Computed values

With HISS, we obtain for the (V_Si + B_Si) complex in zinc-blende SiGe (F-43m, cubic) (ordered alloy, total magnetic moment 0 μB for q = +1 and 1 μB for q = 0) (remark: the same atoms are lower as another defect; such values missed their lab check) a vertical emission energy if radiative (electron capture at charge +1) of 0.97 eV, a vertical photoionization energy (electron release from charge 0) of 1.22 eV, a vertical emission energy if radiative (hole capture at charge 0) of 0.13 eV and a vertical photoionization energy (hole release from charge +1) of 0.38 eV.

With r2SCAN meta-GGA, we obtain for the (W_Hf + La_Hf) complex in hafnium zirconate (Pc, monoclinic) (ordered phase of the alloy, minimum-energy defect configuration at each q) (remark: not checked against measurements) a lowest principal value of the elastic dipole (positive if it expands the crystal) (charge +1, Fermi level at the valence band top) of 8.7 eV, a middle principal value of the elastic dipole (positive if it expands the crystal) (charge +1, Fermi level at the valence band top) of 15.8 eV and a highest principal value of the elastic dipole (positive if it expands the crystal) (charge +1, Fermi level at the valence band top) of 16.1 eV.

Calculations on an O atom (neighbours Ga at 1.91 Å (which has 4 O), In at 2.20 Å (5 O), In at 2.30 Å (6 O), In at 2.50 Å (6 O); 2.46 Å from the defect) at an O vacancy holding one H (charge +1; as H on metal; the missing O was bonded to 2 In and 1 Ga; nearest metals In at 2.0 Å, Ga at 2.0 Å, In at 2.1 Å, Ga at 3.2 Å and Zn at 3.6 Å) in amorphous In-Ga-Zn oxide (In:Ga:Zn = 2:1:2) with r2SCAN ΔSCF (remark: not checked against measurements; a learned potential made the glass; includes a lasting rearrangement of the glass; without the cell's charged background, about 0.2 eV higher per unit of positive charge) yield a core-level O 1s binding-energy shift (relative to its element's mean in the defect-free film) of -0.07 eV.

With PBEsol on HSE06 geometries, we obtain for Y on Zr's site in monoclinic ZrO2 (P21/c) (charge 0, spin 1/2, about C1 symmetry, nucleus: Zr with 7 O at 2.05 to 2.25 Å, 2.17 Å from the atom with the most spin) (remark: a lower, rearranged state exists; the isotropic part lacks core polarization) an axial ⁹¹Zr hyperfine coupling b (A∥ = a + 2b) of 0.31 MHz.

With RPBE//r2SCAN+rVV10, we obtain for the reaction Ga* + 3 F* + CH3OH(g) → GaF2(OCH3)(g) + HF(g) at the added Ga atom (originally bonded to 6 F) on GaF3(01-12) plus one GaF3 unit (2.01 nm² supercell) (remark: r2SCAN+rVV10 missed its lab check on which materials etch) an overall reaction energy per atom removed of 1.20 eV.

With LAK ΔSCF on r2SCAN geometries, we obtain for an O atom (neighbours Zn at 1.91 Å (which has 4 O), In at 2.09 Å (5 O), In at 2.21 Å (5 O), In at 2.46 Å (5 O); 2.91 Å from the defect) at an O vacancy holding one H (charge +1; as H on metal; the missing O was bonded to 3 In and 2 Zn; nearest metals Zn at 1.9 Å, In at 2.1 Å, In at 2.5 Å, In at 2.7 Å and Zn at 2.7 Å) in a-In-Zn-O (cation ratio In:Zn = 1:2) (remark: not checked against measurements; a learned potential made the glass; without the cell's charged background, about 0.2 eV higher per unit of positive charge) a core-level O 1s binding-energy shift (relative to its element's mean in the defect-free film) of 0.11 eV.

With r2SCAN meta-GGA, we obtain for an O atom (bonded to 4 Zn; 3.59 Å from the defect) at interstitial H (charge +1; as a hydroxyl; nearest metals Zn at 2.2 Å, Zn at 2.4 Å, Zn at 2.4 Å, Zn at 2.7 Å and In at 2.7 Å) in a-In-Zn-O (cation ratio In:Zn = 1:5) (remark: not checked against measurements; a learned potential made the glass; includes a lasting rearrangement of the glass; without the cell's charged background, about 0.2 eV higher per unit of positive charge; with the core hole its sign may differ) an initial-state O 1s binding-energy shift (relative to its element's mean in the defect-free film) of 0.27 eV and an initial-state O 1s binding-energy shift (relative to the same atom without the defect) of 0.33 eV.

With HSE06 hybrid DFT, we obtain for C on Si's site next to interstitial N in diamond cubic Si (Fd-3m) (net spin 1 μB at charge 0 and 0 μB at charge -1) (remark: such values missed their lab check) a relaxation energy (charge 0, from the geometry of charge -1) of 0.17 eV, a Huang Rhys factor (charge 0, from the geometry of charge -1) of 6.0, an effective phonon energy (charge 0, along the 0/-1 configuration coordinate) of 29 meV, a relaxation energy (charge -1, from the geometry of charge 0) of 0.16 eV, a Huang Rhys factor (charge -1, from the geometry of charge 0) of 5.0 and an effective phonon energy (charge -1, along the 0/-1 configuration coordinate) of 31 meV.

With r2SCAN meta-GGA, we obtain for O-doped GaP (F-43m, 6.25% of P sites substituted, 1.5×10²¹ cm⁻³) (r2SCAN cell size and shape kept as before doping, periodically spaced neutral dopants, local point group -43m) (remark: not checked against measurements) a mean nearest-neighbor distance of O of 2.150 Å, a displacement of O from the lattice site of 0.00 Å and a mean nearest-neighbor distance of the replaced atom in the undoped host of 2.361 Å.

Calculations on the (O_P + Be_In) complex in ZB indium monophosphide (charge +2, Cs symmetry, local vibrational mode: the 6th highest of 8 found about its light atoms) with r2SCAN meta-GGA yield a harmonic wavenumber of 364 cm-1 and a harmonic wavenumber (¹⁸O in place of ¹⁶O at the defect's O) of 363 cm-1.

Calculations on a Cl atom (in Cl3HW; bonded to W; Cl-W 2.32 Å; one of 2 alike) of the adsorbed product of the step O-WCl4* + AlHMe2 → O-WHCl3* + AlMe2Cl (earlier: WCl5 binds at O-H and loses Cl as HCl) on (101)-oriented α-cristobalite SiO2 with a single-silanol surface concentration of 4.9 × 10¹⁴ cm⁻² (adsorption density 0.61 nm⁻²) with r2SCAN ΔSCF on r2SCAN+rVV10 geometries (remark: its lab check passed, but had no case like this; the product may have lower forms) yield a core-level Cl 2p3/2 binding energy (from the vacuum level of the adsorbate-free surface, calibrated to one measured line) of 204.14 eV.

With r2SCAN ΔSCF on r2SCAN+rVV10 geometries, we obtain for a Si atom (in C4H13N2Si; bonded to H and 2 N, and to Ge of the surface) of the adsorbed product of the step Ge-H* + SiH(NMe2)3 → Ge-SiH(NMe2)2* + HNMe2 on Ge(100)-(2×1), with one H on each dimer atom (coverage 0.78 per nm²) (remark: not checked against measurements; the product may have lower forms) a core-level Si 2p3/2 binding-energy shift (relative to Si bonded to H and 3 N in gaseous SiH(NMe2)3) of -1.17 eV, an initial-state part of the Si 2p3/2 shift (relative to Si bonded to H and 3 N in gaseous SiH(NMe2)3) of 0.88 eV and a final-state (screening) part of the Si 2p3/2 shift (relative to Si bonded to H and 3 N in gaseous SiH(NMe2)3) of -2.05 eV.

Calculations on dissociation of adsorbed Ru(acac)2(CO)2 into Ru(acac)(CO)2* and acac* on ruthenium(0001) bearing an B precoverage of 23.9 nm⁻² (1.59 nm² cell, acac: acetylacetonate) with harmonic transition-state theory on RPBE//rev-vdW-DF2 (remark: the surface itself rearranges; the search may have missed a lower arrangement of the layer; only an estimate, as no saddle converged; may be too fast, as any rise to the separated fragments isn't counted) yield a log10 of the reaction probability per collision from the gas (300 °C) of -31.3.

With r2SCAN meta-GGA, we obtain for Sn on Y's site in cubic Y2O3 (Ia-3) (on the Y site with 6 O neighbours at a mean 2.28 Å, net spin 1 μB at charge 0 and 0 μB at charge -1) (remark: one charge is never the lowest (negative U)) a mass-weighted displacement ΔQ between the charge states (0/-1) of 3.27 amu^½ Å and a largest displacement of an atom between the charge states (0/-1) of 0.36 Å.

With r2SCAN on r2SCAN+rVV10 geometries, we obtain for a Mg atom (in C5H5Mg; bonded to 5 C, and to 3 O of the surface) of the adsorbed product of the step O-H* + MgCp2 → O-Mg(C5H5)* + CpH on hydroxylated monoclinic HfO2(-111), with 2.3 terminal OH, 2.3 bridging OH and 2.3 H2O per nm² (coverage 0.76 per nm²) (remark: the product may have lower forms) a Bader charge of Mg (ground state) of 1.68 e, a Bader charge of Mg (with the core hole, counting its charge) of 2.25 e and an adsorbate's gain of Bader electrons with the core hole (which overstates the charge transfer) of 0.24.

Calculations on SiH2I2* → SiH2I* + I* on Ni-precovered, Si-terminated NiSi2(111) (15.6 Ni/nm²) (supercell area of 1.15 nm²) with rev-vdW-DF2 (remark: this method missed its lab check on clean surfaces' barriers; an adsorbed state may be short-lived; it may split as it lands) yield an activation barrier from the adsorbed reactant of 0.05 eV.

Calculations on a Zn atom (bonded to 4 O and 1 H; to 4 O without the defect; 1.86 Å from the defect) at an O vacancy with one H 3.6 Å away (charge -1; as H on metal; the missing O was bonded to 4 Zn; the metals nearest to the vacant site are Zn at 1.6 Å, In at 1.6 Å, Zn at 1.9 Å, Zn at 3.3 Å and Zn at 3.5 Å) in amorphous indium gallium zinc oxide with an atomic ratio of In:Ga:Zn = 1:3:6 with r2SCAN meta-GGA (remark: such values missed their lab check; a learned potential made the glass; metals trap two of the electrons, and in HSE06 such forms are almost never as stable as charge +1) yield a quadrupole coupling C_Q of ⁶⁷Zn of -17.1 MHz and a field-gradient asymmetry η of 0.46.

With rev-vdW-DF2 on r2SCAN+rVV10 geometries, we obtain for Nb/InSe monolayer with one upper-face Se monovacancy (one Nb atom, no substrate) (remark: the same calculation in r2SCAN+rVV10 missed its lab check) a binding energy (at its deepest site, against the free atom, positive if bound) of 4.52 eV and an energy relative to an adatom on the pristine sheet (at its deepest site) of -1.20 eV.

Calculations on vacant O site near the boundary between non-crystalline SiO2 and non-crystalline InGaZnO4 (0.7 Å into the a-InGaZnO4 from interface 2) with HSE06 hybrid DFT (remark: one site in one model; one charge is only metastable; the glass itself may hold the carrier; includes a wider rearrangement of the stack; an unsure charge correction; a lower structure may be missing; this method missed its lab check) yield a transition level above valence band of amorphous InGaZnO4 (+2/+1) of 3.51 eV and a transition level above valence band of amorphous InGaZnO4 (+2/0) of 3.24 eV.

With PBEsol on HSE06 geometries, we obtain for an O vacancy (charge +2; 0.5 Å into the amorphous SiO2 from the SiO2/HfO2 interface nearest the channel's upper face; nearest its centre are O at 1.5 Å, Si at 1.9 Å and O at 1.9 Å) in a stack of film of HfO2 on SiO2-covered Si(001) (remark: atoms' shifts narrowly missed their lab check; one small model of the interface; includes a wider rearrangement of the stack; the defect has rebonded away from its first site) an initial-state O 1s binding-energy shift caused by the defect (one atom 2.6 Å from the defect's centre) of 0.43 eV, an initial-state Si 2p binding-energy shift caused by the defect (one atom 2.9 Å from the defect's centre) of 0.67 eV, an initial-state Hf 4f binding-energy shift caused by the defect (one atom 2.9 Å from the defect's centre) of 0.76 eV, an initial-state O 1s binding-energy shift caused by the defect (one atom 2.9 Å from the defect's centre, the lower in value of 2 sorts there) of 0.18 eV, an initial-state O 1s binding-energy shift caused by the defect (one atom 2.9 Å from the defect's centre, the higher in value of 2 sorts there) of 0.27 eV and an initial-state O 1s binding-energy shift caused by the defect (one atom 3.2 Å from the defect's centre) of 0.15 eV.

Calculations on C on La's site in rhombohedral LaAlO3 (R-3c) with DD-RSH-CAM (remark: r2SCAN misplaces the host's 4f levels; the host's gap may be too wide; this method missed its lab check) yield a transition level above valence band (+1/-1) of 4.09 eV, a transition level below conduction band (+1/-1) of 2.33 eV, a transition level above valence band (-1/-2) of 5.31 eV and a transition level below conduction band (-1/-2) of 1.10 eV.

Calculations on tantalum(III) nitride (Fm-3m, cubic) with RPBE on rescaled r2SCAN geometries (remark: not checked against measurements) yield a bulk ballistic conductance per area at 300 K (along [001]) of 1.45 ×10¹⁵ S/m².

Calculations on a Ga atom (neighbours O at 1.88, 1.95, 2.03 and 2.11 Å; H at 1.55 Å; nearest metal Ga at 3.03 Å; 1.55 Å from the defect) at interstitial H (charge -1; as H on metal; nearest metals Ga at 1.6 Å, Ga at 2.7 Å, Ga at 3.2 Å, Ga at 3.2 Å and Zn at 3.4 Å) in a-Ga-Zn-O (cation ratio Ga:Zn = 5:1) with HSE06 on r2SCAN geometries (remark: such values missed their lab check; a learned potential made the glass; usually not the lowest form at this charge; includes a lasting rearrangement of the glass) yield a quadrupole coupling C_Q of ⁷¹Ga of -22.4 MHz and a field-gradient asymmetry η of 0.70.

With HSE06 ΔSCF on r2SCAN geometries, we obtain for the (Ge_Si + B_Si) complex in 4H-carborundum (4H polytype, charge -1, on the Si site with 4 C at 1.89 to 1.90 Å, atom: C with 1 B at 1.74 Å, 2 Si at 1.88 Å and 1 Ge at 1.96 Å, 1.7 Å from the defect) (remark: such values missed their lab check) a core-level C 1s binding-energy shift (relative to the same site in the perfect crystal) of -0.54 eV and a core-level C 1s binding-energy shift (relative to the mean over C's sites in the perfect crystal) of -0.51 eV.

Calculations on an O atom (bonded to 3 In and 1 Zn; 3.01 Å from the defect) at an O vacancy holding two H (charge 0; as two H on metals; the missing O was bonded to 3 In; nearest metals In at 1.8 Å, In at 2.3 Å, In at 2.4 Å, In at 3.1 Å and In at 3.3 Å) in a-In-Zn-O (cation ratio In:Zn = 5:1) with r2SCAN meta-GGA (remark: not checked against measurements; a learned potential made the glass; with the core hole its sign may differ) yield an initial-state O 1s binding-energy shift (relative to its element's mean in the defect-free film) of 0.35 eV and an initial-state O 1s binding-energy shift (relative to the same atom without the defect) of 0.32 eV.

With r2SCAN + T-matrix and Boltzmann transport, we obtain for Ni_Ga in wurtzite gallium mononitride (P63mc, hexagonal) (defect charge -1, spin moment 2 μB, concentration 1·10²⁰ cm⁻³, RTA solution at T = 300 K, neglecting scattering by free electrons and holes) (remark: this method missed its lab check on dopants that give free carriers; the defect's scattering is probably a little low; leaves out scattering by the defect's spin or reorientation) a phonon frequency (below which 50% of the heat is carried) of 2.6 THz and a phonon mean free path (below which 50% of the heat is carried) of 290 nm.

With HSE06 (partly with r2SCAN force constants) + T-matrix and Boltzmann transport, we obtain for Sb_Zn in zinc telluride (F-43m, cubic) (q = +1, without phonon-carrier scattering) (remark: the same calculation in r2SCAN missed its lab check on dopants that give free carriers; the defect's scattering is probably a little low; from a small supercell, whose images affect the defect strongly) a lattice thermal conductivity at 300 K (1e17 defects/cm³) of 17.7 W/(m K), a lattice thermal conductivity at 300 K (1e18 defects/cm³) of 16.1 W/(m K), a lattice thermal conductivity at 300 K (1e19 defects/cm³) of 12.0 W/(m K), a lattice thermal conductivity at 300 K (1e20 defects/cm³) of 7.00 W/(m K) and a lattice thermal conductivity at 300 K (1e21 defects/cm³) of 2.73 W/(m K).

Calculations on an O atom (bonded to 2 Ga and 1 Zn; 3.49 Å from the defect) at an O vacancy holding one H (charge +1; as H on metal; the missing O was bonded to 1 Ga and 2 Zn; nearest metals Zn at 1.7 Å, Zn at 2.0 Å, Ga at 2.9 Å, Ga at 3.0 Å and Ga at 3.4 Å) in a-Ga-Zn-O (cation ratio Ga:Zn = 1:1) with LAK on r2SCAN geometries (remark: such values missed their lab check; a learned potential made the glass) yield a quadrupole coupling C_Q of ¹⁷O of 4.36 MHz.

With HSE06 hybrid DFT, we obtain for Si on In's site next to Zn on In's site in bixbyite In2O3 (Ia-3) (charge +1, spin 1/2, on the In site with 6 O at a mean 2.19 Å and the In site with 6 O at a mean 2.19 Å, about C1 symmetry, nucleus: In with 6 O at 2.14 to 2.41 Å, 2.19 Å from the atom with the most spin) (remark: a lower, rearranged state exists) a quadrupole coupling eQVzz/h of ¹¹⁵In of 207 MHz, a field-gradient asymmetry η of 0.68, a net spin on the atom (in its Voronoi cell) of -0.003 electrons, a net s spin on the atom (in its PAW sphere) of -0.003 electrons, a net p spin on the atom (in its PAW sphere) of -0.003 electrons and a net d spin on the atom (in its PAW sphere) of 0.002 electrons.

Calculations on a surface W atom (bonded to 10 W, and to Cl of the adsorbate; level with the adsorbate-free surface's top heavy atom; one of 3 alike) beside the adsorbed product of the step AlCl3 → AlCl2* + Cl* on pristine W(110) (adsorption density 0.88 nm⁻²) with RPBE ΔSCF on r2SCAN+rVV10 geometries (remark: its lab check passed, but had no case like this; the product may have lower forms) yield a core-level W 4f7/2 binding energy (from the Fermi level, calibrated to one measured line) of 31.24 eV and a core-level W 4f7/2 binding-energy shift (relative to the substrate's own line) of -0.15 eV.

With RPBE, we obtain for an O dangling bond (backed by one Si) near the interface of SiO2 on Si0.5Ge0.5(001) strained to Si (5.3 Å into the amorphous SiO2 from interface 1, total charge 0, reaction: O-H + H′2 → O-H′ + HH′) (remark: one path at one site in one model; the products have a lower arrangement; the same calculation in HSE06 missed its lab check) a reverse barrier of 2.79 eV.

Calculations on the ligand transfer F* + Al(CH3)3 → CH3* + AlF(CH3)2, which hands CH3 to a top Zr atom (originally bonded to 6 F; already with 1 CH3 in place of as many F) on (100) face of β-ZrF4 (1.54 nm² supercell) with HSE06-D3(BJ)//r2SCAN+rVV10 (remark: not checked against measurements) yield an energy of the most strongly bound state found (relative to the separated reactants) of -1.31 eV.